DFT results

compound; case; theory; remark; O 1s BE (vs. E_vac of the adsorbate-free surface, one-point calibration to experiment) [eV]; O 1s binding energy shift relative to the substrate peak [eV]; initial-state contribution to the O 1s core-level shift relative to the substrate peak [eV]; ΔBE_final(O 1s) vs. substrate peak [eV]
hydroxylated (001) face of monoclinic-phase HfO2 bearing 7.6 bridging OH groups per square nanometer; "surface O atom (bonded to 2 Hf, and to Hf of the adsorbate; 0.1 Å below the adsorbate-free surface's top heavy atom; one of 2 alike) beside the adsorbed product of the step O-H* + (O)2Hf(NMe2)2* → (O)3Hf(NMe2)* + HNMe2 (earlier: Hf(NMe2)4 binds at O-H and loses NMe2 as HNMe2, then the grafted group loses NMe2 as HNMe2 to another O-H), at a coverage of 0.95/nm²"; r2SCAN ΔSCF on r2SCAN+rVV10 geometries; "its lab check passed, but had no case like this; the product may have lower forms"; 534.90; -0.41; -0.54; 0.13